Within DFT (r2SCAN), HfPdCu (P4/mmm) is found to have a DOS within ~0.4 eV of E<sub>F</sub> of 0.419 states/eV per atom, a G<sub>H</sub> of 61.04 GPa, a polycrystalline Young's modulus (Hill) of 162.9 GPa, a second-order elastic constant C<sub>11</sub> of 200.7 GPa, a second-order elastic constant C<sub>12</sub> of 155.3 GPa and a second-order elastic constant C<sub>13</sub> of 118.9 GPa.

Within optB88-vdW, the point defect Al<sub>Si</sub> (next to 1 C) in Ge<sub>3</sub>SiC (Cm) (with 25% aluminum) is found to have a DOS within ~0.4 eV of E<sub>F</sub> of 0.094 states/eV per atom.

Cr<sub>2</sub>GaC MAX phase (P6<sub>3</sub>/mmc) was studied in DFT (PBEsol), where its DOS within ~0.4 eV of E<sub>F</sub> equals 0.898 states/eV per atom.

The neutral point defect V<sub>Al</sub> (next to 4 Al and 8 Mn) in Mn<sub>2</sub>AgAl<sub>3</sub> (P4/mmm) (calculated in a cell of 24 atoms) was studied in DFT (PBEsol), where its DOS within ~0.4 eV of E<sub>F</sub> equals 0.520 states/eV per atom, its spin polarization near E<sub>F</sub> equals -29.22 %, its total magnetic moment per cell equals 18.38 μ_B and its maximum atom-resolved spin moment equals 2.350 μ_B.

Within DFT (PBEsol), the point defect Zr<sub>Ca</sub> (18-fold site) in Ca<sub>3</sub>Au<sub>9</sub>Sn<sub>2</sub> (C2/m) (1 in every 6 substituted) is found to have a DOS within ~0.4 eV of E<sub>F</sub> of 0.410 states/eV per atom.

Within DFT (r2SCAN), the neutral point defect W<sub>Cr</sub> in WCr<sub>4</sub> (I4/m) (calculated in a cell of 25 atoms) is found to have a DOS within ~0.4 eV of E<sub>F</sub> of 0.648 states/eV per atom.

Within DFT (PBEsol), Cd substituting for Pd in SrPdGe3 (I4mm) (1 in 5) is found to have a DOS within ~0.4 eV of E<sub>F</sub> of 0.307 states/eV per atom.

A neutral Ti interstitial in ScZrTi2P2 (I4mm) (30-atom cell) was studied in DFT (PBEsol), where its DOS within ~0.4 eV of E<sub>F</sub> equals 0.750 states/eV per atom.

Within r2SCAN+rVV10, HfNb<sub>2</sub>Mo (P4/mmm) is found to have a DOS within ~0.4 eV of E<sub>F</sub> of 1.111 states/eV per atom.

ZrFe12 (Immm) was studied in DFT (PBEsol) (remark: doubtful: it relaxed to a cell whose proportions differ from the given one's by over 8%), where its DOS within ~0.4 eV of E<sub>F</sub> equals 1.286 states/eV per atom, its spin polarization near E<sub>F</sub> equals 8.66 % and its maximum atom-resolved spin moment equals 2.259 μ_B.

Within DFT (r2SCAN), a neutral Nb vacancy (site 1 of 2) in Ta3Nb2TiC6 (P1) (24-atom cell) is found to have a DOS within ~0.4 eV of E<sub>F</sub> of 0.255 states/eV per atom.

Within HSEsol, TaNi<sub>6</sub>In (P4/mmm) (remark: doubtful: the average over energy may be far from the value at the Fermi level itself, and can even change the other way) is found to have a DOS within ~0.4 eV of E<sub>F</sub> of 0.162 states/eV per atom.

A neutral As vacancy (site 2 of 3) in Ca2ScPd3As4 (P-4m2) (40-atom cell) was studied in DFT (PBEsol), where its DOS within ~0.4 eV of E<sub>F</sub> equals 0.353 states/eV per atom.

Within r2SCAN+SOC, WMo<sub>5</sub>N<sub>6</sub> (R32) is found to have a DOS within ~0.4 eV of E<sub>F</sub> of 0.552 states/eV per atom.

The point defect In<sub>Ta</sub> in 3R-TaSe<sub>2</sub> (with 14.3% indium) was studied in rVV10, where its DOS within ~0.4 eV of E<sub>F</sub> equals 0.552 states/eV per atom.

The point defect Sb<sub>Se</sub> in a sheet of NbWS<sub>3</sub>Se (1 in every 6 substituted) was studied in r2SCAN+SOC, where its DOS within ~0.4 eV of E<sub>F</sub> equals 0.403 states/eV per atom.